Calculated properties

According to DFT-HSE06, Re replacing Sn in tetragonal rutile tin dioxide (charge +2, spin 1/2, about D2h symmetry, nucleus: Re with 6 O at 1.89 to 1.94 Å, part of the defect and with the most spin) (remark: transition-metal guests' couplings missed their lab check; the orbital term is left out, and may be large) has an axial ¹⁸⁷Re hyperfine coupling b (A∥ = a + 2b) of -239 MHz.